Q: What does DFT (r2SCAN) give for trigonal cesium silver rhodium chloride Cs2AgRhCl6 (P-3m1) (under biaxial strain of +1% in the (10-10) plane) (remark: without LO-TO splitting)?
A: The maximum zone-center phonon frequency (no LO-TO splitting) is 298 cm^-1.

Task: estimate the DFT-PBEsol result for monoclinic KNaScTe4Y (P2/m) (remark: doubtful).
Answer: average ε∞ 8.109 and mean long-wavelength refractive index 2.848

Q: What does DFT (r2SCAN) give for ScOBr (P4/nmm)?
A: The theoretical density is 4.159 g/cm3, the mean nearest-neighbor separation is 2.399 angstrom, the a is 3.609 angstrom and the average distance from the Sc site to its 4 nearest neighbors is 2.076 angstrom.

Task: estimate the DFT-PBEsol result for monoclinic Br4Cs2F2GeSn (Pm).
Answer: cell volume per atom 30 Å³ per atom

Q: What does DFT (r2SCAN) give for cubic zinc aluminum telluride ZnAl2Te4 (Fd-3m)?
A: The cell volume per atom is 28 Å³ per atom.

Q: What does DFT (r2SCAN) give for cubic scandium gallium nitride Sc3GaN (Pm-3m)?
A: The calculated energy band gap is 0.0 eV.

Q: What does DFT-PBEsol give for NbRu2Mo3 (Amm2)?
A: The cell volume per atom is 15 Å³ per atom.

Q: What does DFT-PBEsol give for rhombohedral ordered AlAs0.4Sb0.6 (R-3m) (under biaxial strain of -1% in the (11-20) plane) (remark: without LO-TO splitting)?
A: The maximum zone-center phonon frequency (no LO-TO splitting) is 288 cm^-1.

Task: estimate the DFT (r2SCAN) result for ZrTaFe2 (P4/mmm).
Answer: theoretical density 10.42 g/cm3, mean nearest-neighbor separation 2.676 angstrom, a 3.108 angstrom, lattice constant c 6.336 angstrom and average distance from the Fe site to its 14 nearest neighbors 2.889 angstrom

Task: estimate the DFT (r2SCAN) result for monoclinic C2F4InLu3 (Cm).
Answer: lowest zone-centre optic mode frequency (negative when imaginary) 78.86 cm^-1, average ε∞ 5.824 and mean long-wavelength refractive index 2.413

Task: estimate the optB88-vdW result for NbCrCo (Imma) (at 12 GPa).
Answer: DOS within ~0.2 eV of EF 1.317 states/eV per atom

Task: estimate the DFT (r2SCAN) result for fluorite-type NiSi2 ([110], [001] shear strain component = +4.5%).
Answer: lowest zone-centre optic mode frequency (negative when imaginary) 297.5 cm^-1

Task: estimate the hybrid DFT (HSE06) result for orthorhombic TiNb2Mo3 intermetallic (Cmm2).
Answer: cell volume per atom 16 Å³ per atom

Q: What does PET-OMat-S (machine-learned potential) give for tetragonal LaHfNi intermetallic (P4/nmm)?
A: The cell volume per atom is 23 Å³ per atom.

Task: estimate the DFT (r2SCAN) result for orthorhombic Br2Cl2GeNa2 (Cmmm) (+3% strain applied along the [010] axis).
Answer: cell volume per atom 27 Å³ per atom

Q: What does r2SCAN+rVV10 give for tetragonal Co2GeLa2Si (P4mm)?
A: The magnetic moment per atom is 0.2 μB per atom.